First-principles data

formula & space group & functional & remark & top zone-centre optical mode [cm⁻¹] \\
\hline
tetragonal TiNbGe & P4/nmm, tetragonal & PET-OMat-S (machine-learned potential) & without LO-TO splitting & 360 \\
trigonal HfZrAsP & P-3m1, trigonal & PBEsol & without LO-TO splitting & 395 \\
TiZnBi & I4/mmm & PET-OMat-S (machine-learned potential) & without LO-TO splitting & 234 \\
Fe2Pd3Ni & C2/m & PBEsol & without LO-TO splitting & 243 \\